Computed values

Q: What does PET-OMat-S (machine-learned potential) give for ScZrSnC [P63mc, No. 186]?
A: The shear modulus (Hill average) is 67.49 GPa, the Young's modulus (Hill average) is 166.5 GPa, the elastic constant C11 is 199.1 GPa, the elastic constant C12 is 60.99 GPa, the elastic constant C13 is 56.46 GPa and the elastic constant C33 is 192.7 GPa.